Computed values

[DFT-r2SCAN] glassy InGaZnO4, O atom (bonded to 1 In, 2 Ga and 1 Zn; 2.90 Å from the defect) at an O vacancy (charge +2; the missing O was bonded to 1 In, 1 Ga and 1 Zn; nearest metals Zn at 2.0 Å, Ga at 2.3 Å, In at 2.5 Å, Ga at 3.1 Å and Ga at 3.3 Å) (remark: not checked against measurements; a learned potential made the glass; without the cell's charged background, about 0.2 eV higher per unit of positive charge; with the core hole its sign may differ): O 1s binding energy shift in the initial-state approximation, relative to the O mean in the pristine film = 0.58 eV, ΔEB(O 1s, initial state) with respect to the same site in the defect-free cell = 0.03 eV